Calculated properties

compound & symmetry & method & 4d orbital population per Rh atom (occupied states) & EF-referenced center of mass of the occupied Rh 4d partial DOS [eV] & 4d orbital population per Pd atom (occupied states) & EF-referenced center of mass of the occupied Pd 4d partial DOS [eV] & 5d orbital population per Pt atom (occupied states) & EF-referenced center of mass of the occupied Pt 5d partial DOS [eV] \\
\hline
RhPd8Pt2 & C2/m & r²SCAN & 8.1 & -2.57 & 9.2 & -2.76 & 8.9 & -3.07 \\